First-principles data

BEEF-vdW gives Zn3Al (I4/mmm) a DOS near EF (about ±0.4 eV) of 0.297 states/eV per atom.
MACE-MPA-0 (machine-learned potential) gives a (101)-oriented Ti4CoPd surface (P4/mmm) (11.4 Å thick film) a surface energy γ of 2.1 J m⁻².
DFT-PBEsol predicts that YUBi2 (P4/mmm) has a ρ of 10.19 g/cm3, an avg. NN distance rNN of 3.113 angstrom, a mean interatomic distance between uranium and its 6 nearest neighbouring atoms of 3.119 angstrom and a mean interatomic distance between yttrium and its 6 nearest neighbouring atoms of 3.119 angstrom.
PET-OMAD-S (machine-learned potential) predicts that In5AlAs6 (R3) has a modulus of rigidity (Hill average) of 25.51 GPa, a Young's modulus (Voigt–Reuss–Hill average) of 66.34 GPa, a C11 of 91.39 GPa, a C12 of 43.07 GPa, a C13 of 30.42 GPa and a C33 of 106.9 GPa.